Calculated properties

We ran optPBE-vdW on Zn4MgS3Se2 [Imm2, #44] and found that its theoretical band gap is 1.73 eV.

When TiHfGe2O8 [I-4, #82] is calculated with r2SCAN, the lattice constant a is 4.779 Å, the lattice constant c is 10.38 Å, the density is 7.001 g/cm³, the mean distance to the nearest neighbour is 1.823 Å, the shortest distance from Hf to its first shell of neighbours is 2.086 Å and the longest distance from Hf to its first shell of neighbours is 2.257 Å.

When Al4B3P7 [Imm2, #44] (at the lattice parameters of Al4B3As7) is calculated with PET-OMat-S (machine-learned potential), the bulk modulus is 55 GPa.

When GaCo3Sc2 [R-3m, #166] is calculated with MACE-MPA-0 (machine-learned potential), the volume is 14.2 Å³ per atom.

We ran MACE-MPA-0 (machine-learned potential) on Au2PtSc3 [P4/mmm, #123] (at the lattice parameters of Sc3PtNi2) and found that its elastic constant C44 is 80.34 GPa, its Poisson's ratio (Hill average) is 0.394, its longitudinal speed of sound in a polycrystal is 4.948 km/s, its transverse speed of sound in a polycrystal is 2.071 km/s and its elastic Debye temperature is 273.2 K.

We ran PBEsol+DMFT on CoGaAl [P42/mmc] and found that its largest lasting moment of a d shell in the paramagnet is 0.124 μB, its largest instantaneous moment of a d shell is 1.341 μB and its mass enhancement of the quasiparticles is 1.223.

When TlHBr2 [I4/mcm, #140] is calculated with r2SCAN, the elastic constant C33 is 17.69 GPa, the elastic constant C44 is 6.15 GPa, the Poisson's ratio (Hill average) is 0.322, the longitudinal speed of sound in a polycrystal is 2.212 km/s, the transverse speed of sound in a polycrystal is 1.132 km/s and the elastic Debye temperature is 124.3 K.

When Sn5Au6 [C2/c, #15] is calculated with r2SCAN+SOC, the density of states within about 0.4 eV of the Fermi level is 0.358 states/eV per atom.